GFN1-xTB (tight binding) run on triclinic Si4CGe3 (#1), B substituting for C (BC), substituted fraction x = 1/4 finished: DOS within ~0.4 eV of EF = 0.145 states/eV per atom
LAK run on rhombohedral ZrNbC2 (#166), Mn substituting for Nb (MnNb), substituted fraction x = 1/7 finished: DOS within ~0.4 eV of EF = 0.328 states/eV per atom, net magnetic moment of the simulation cell (spin only) = 0.001 μ_B, largest on-site spin moment = 0.000 μ_B
PBEsol run on orthorhombic TiNbSi4 (#38), neutral missing Si atom (VSi) (site 1 of 4), 30 atoms/cell finished: DOS within ~0.4 eV of EF = 0.319 states/eV per atom
PBEsol run on trigonal BaCaMg8Y2 (#156) finished: DOS within ~0.4 eV of EF = 0.892 states/eV per atom, alloy formation enthalpy from the P-6m2 parent compounds CaMg4Y and BaMg4Y = 2.352 meV atom⁻¹